When AlEt3 adsorbed on a free monolayer of MoS2 (intact molecule, surface coverage 0.72 nm^-2) is calculated with r2SCAN+rVV10, the closest nonbonded contact between adsorbate Al and surface S is 2.97 angstrom.